Calculated properties

| Formula | Method | Remark | Length of the breaking Ta-N bond in the transition state [Å] | q_ads(TS), net Bader charge [e] | Zero-point energy correction to the forward activation energy [eV] |
|---|---|---|---|---|---|
| TaNF₄* dissociation into TaF₄* and N* on the N-terminated ε-TaN(10-11) surface | rev-vdW-DF2 | the saddle has no imaginary mode on a rigid slab; the barrier may be too low, as DFT didn't follow the whole path | 3.24 | -1.40 | -0.03 |